Simulation summary

1. orthorhombic ZnSiN2(010) on a polar orthorhombic ZrO2(100) substrate: r²SCAN+rVV10 with HSE06 band edges valence-band edge of ZnSiN2 above that of ZrO2 1.35 eV, conduction-band edge of ZnSiN2 above that of ZrO2 0.732 eV
2. cubic Pd3Sn(110) on orthorhombic Ca3SiO(100): r²SCAN+rVV10 closest atomic contact across the interface 2.36 Å, interfacial dipole 2.48 eV
3. Fm-3m Al(100) on Pm-3m CsPbCl3(100), fit 3: r²SCAN+rVV10 (remark: this method failed a lab check: work of separation) W_sep 0.396 J/m2
4. L12 NbRh3(110)/scheelite-type CaZnF4(101), coincidence cell 2: r²SCAN+rVV10 with HSE06 band edges (remark: this method failed a lab check: a barrier's change between two metals on one substrate) n-type Schottky barrier 1.76 eV, p-type Schottky barrier 6.06 eV
5. ζ-Fe2N-type W2C(010) on cubic ZnS(110): r²SCAN+rVV10 closest atomic contact across the interface 1.97 Å
6. fcc Cu(110) on α-NaFeO2-type KBiS2(10-14): r²SCAN+rVV10 closest atomic contact across the interface 2.27 Å, interfacial dipole 1.40 eV
7. IrGe/ZnTe(001): r²SCAN with HSE06 band edges (remark: this method failed a lab check: a barrier's change between two contacts on one III–V crystal; this method failed a lab check: a barrier's change between two nitrides or other such compounds on Si or Ge) n-type Schottky barrier 1.53 eV, p-type Schottky barrier 0.432 eV
8. Ag(001)/TiO2(101) (rutile structure) interface: r²SCAN+rVV10 with HSE06 band edges n-type Schottky barrier 0.410 eV; vs expt.: Ag on TiO2: Schottky barrier for electrons = 0.9 eV (film, approximate, after annealing in air at 250 C, I-V)
9. CaF2-type NiSi2(111) on monoclinic Nb2O5(111): r²SCAN+rVV10 closest atomic contact across the interface 1.71 Å, interfacial dipole 0.232 eV
10. Co2FeSi [Fm-3m, cubic]: r²SCAN V/N 11.0 Å3/atom
11. PtS2 monolayer/PtTe: r²SCAN+rVV10 work per unit area to rigidly separate the interface 0.333 J/m2, vertical distance between the monolayer and the surface 3.25 Å, WF of the contact 4.77 eV, change in vacuum level upon adsorption of the 2D material 0.392 eV
12. tetragonal Sr2TiO4(001) on cubic PbS(100): r²SCAN+rVV10 W_sep 0.604 J/m2, closest atomic contact across the interface 2.25 Å, interfacial dipole -1.37 eV